Computed values

Crystal, Case, Theory, Remark, Result
neutral Si–N hydrolysis of SiF3-NHSiH3 (Si3N4 cluster model) in water, "alternative associative route rather than the lowest found, in neat water with 6 additional explicit waters", ωB97M-V/C-PCM//B3LYP-D4, "this method missed its lab check; rough, as a constrained structure stands in for a saddle; ωB97M-V's Si-N barriers are far below those from measured etch rates", Gibbs energy barrier at 25 °C (largest rise from the reactants or any minimum reached first) 34.6 kJ/mol
"aqueous Ge-Ge bond cleavage of Ge(OH)-Ge by HF2⁻, ten-atom germanium cage capped with H, corner site, as on the (111) face (cluster model)", "3 additional explicit water molecules, 1 M etchant, associative mechanism", r2SCAN-D4/SMD//B3LYP-D4, this method missed its lab check; ωB97M-V's barriers for Ge and SiGe are far above those from measured etch rates, "Gibbs energy barrier at 25 °C (largest rise from the reactants or any minimum reached first) 121.7 kJ/mol; log10 of the Eyring rate per bond in s⁻¹ (25 °C, 1 mol/L of etchant) -8.5"
H3PO4-mediated Sn–O bond scission in the SnO2 model cluster Sn(OH)3-OSn(OH)3 in water, "1 further explicit water, etchant at 1 mol/L, an alternative to the lowest path found, a path on which the metal first binds the new group", ωB97M-V/SMD//B3LYP-D4, "this method missed its lab check; the metal has fewer neighbors than in many solids, so may react far more easily than its film; the metal may hold too few waters; ωB97M-V's barriers on metals are below measured ones; forms with a further bridge, which can be much lower, were left out", Gibbs energy barrier at 25 °C (largest rise from the reactants or any minimum reached first) 48.4 kJ/mol
aqueous-phase water attack that cleaves the Si-O bond of a low-k carbon-doped oxide model (the Si(CH3)(OH)2-OSiH3 cluster), "1 further explicit water, in pure water, an alternative to the lowest path found, associative path", r2SCAN-D4/SMD//B3LYP-D4, this method missed its lab check, Gibbs energy barrier at 25 °C (largest rise from the reactants or any minimum reached first) 116.1 kJ/mol
aqueous etching reaction in which HF acts with H3PO4 to split the Si–N bond of Si(NH2)(OH)2-N(SiH3)2 (a model cluster for Si3N4), "3 additional explicit water molecules, 1 M preassociated etchant, associative pathway", LC-ωPBE-D3(BJ)/SMD//B3LYP-D4, "this method missed its lab check; probably overstates the barrier, as another protonated group would leave first; ωB97M-V's Si-N barriers are far below those from measured etch rates", "Gibbs energy barrier at 25 °C (largest rise from the reactants or any minimum reached first) 30.8 kJ/mol; log10 of the Eyring rate per bond in s⁻¹ (25 °C, 1 mol/L of preassociated etchant) 7.4"
HF2⁻-induced Si–O bond scission in Si(CH3)(OH)2–OSiH3 (low-k OSG cluster model) in aqueous solution, "6 additional explicit water molecules, 1 M etchant, associative mechanism", PBE0-D3(BJ)/SMD//B3LYP-D4, this method missed its lab check, "Gibbs energy barrier at 25 °C (largest rise from the reactants or any minimum reached first) 62.3 kJ/mol; log10 of the Eyring rate per bond in s⁻¹ (25 °C, 1 mol/L of etchant) 1.9"
HCl-mediated Ti–O bond scission in the TiO2 model cluster Ti(OH)2F-OTi(OH)3 in water, "3 extra explicit H2O, [etchant] = 1 M (pre-associated), not the lowest path found, metal first coordinates the incoming group", LC-ωPBE-D3(BJ)/SMD//B3LYP-D4, "this method missed its lab check; the metal has fewer neighbors than in many solids, so may react far more easily than its film; the metal may hold too few waters; ωB97M-V's barriers on metals are below measured ones; forms with a further bridge, which can be much lower, were left out", Gibbs energy barrier at 25 °C (largest rise from the reactants or any minimum reached first) 40.3 kJ/mol
the aqueous cleavage of the W-O bond of WO2(OH)-OWO2OH (a cluster model of WO3) by HF2⁻, "3 further explicit waters, etchant at 1 mol/L, an alternative to the lowest path found, a path on which the metal first binds the new group", ωB97M-V/SMD//B3LYP-D4, "this method missed its lab check; the metal has fewer neighbors than in many solids, so may react far more easily than its film; the metal may hold too few waters; ωB97M-V's barriers on metals are below measured ones; forms with a further bridge, which can be much lower, were left out", Gibbs energy barrier at 25 °C (largest rise from the reactants or any minimum reached first) 54.1 kJ/mol
"aqueous H2O2 oxidation, with HF participating, of the Ge–Si bond in a cluster mimicking SiGe (GeH(SiH3)2-SiH3)", "3 explicit H2O added, c(etchant) = 1 mol/L, etchant parts already associated, alternative path other than the lowest, one-step oxidation", ωB97M-V/SMD//B3LYP-D4, this method missed its lab check; ωB97M-V's barriers for Ge and SiGe are far above those from measured etch rates, Gibbs energy barrier at 25 °C (largest rise from the reactants or any minimum reached first) 130.9 kJ/mol
Si–N bond cleavage in SiF3-N(CH3)2 (a cluster model of SiCN) by HF2⁻ in aqueous solution, "3 additional explicit water molecules, 1 M etchant, associative mechanism", ωB97M-V/C-PCM//B3LYP-D4, this method missed its lab check; ωB97M-V's Si-N barriers are far below those from measured etch rates, "Gibbs energy barrier at 25 °C (largest rise from the reactants or any minimum reached first) 50.8 kJ/mol; log10 of the Eyring rate per bond in s⁻¹ (25 °C, 1 mol/L of etchant) 3.9"
the aqueous cleavage of the Si-N bond of Si(NHSiH3)2(OH)-NHSiH3 (a cluster model of silicon nitride) by H3PO4 with H3O⁺, "3 further explicit waters, etchant at 1 mol/L, its parts already together, a second alternative to the lowest path found, associative path", PBE0-D3(BJ)/SMD//B3LYP-D4, this method missed its lab check; ωB97M-V's Si-N barriers are far below those from measured etch rates, Gibbs energy barrier at 25 °C (largest rise from the reactants or any minimum reached first) 51.2 kJ/mol
"Si–H bond of SiH2(CH3)–H, a cluster model of hydrogen-rich SiC or SiCO, cleaved by OH⁻ in water", "3 additional explicit water molecules, 1 M etchant, associative mechanism", LC-ωPBE-D3(BJ)/SMD//B3LYP-D4, this method missed its lab check, "Gibbs energy barrier at 25 °C (largest rise from the reactants or any minimum reached first) 71.6 kJ/mol; log10 of the Eyring rate per bond in s⁻¹ (25 °C, 1 mol/L of etchant) 0.2"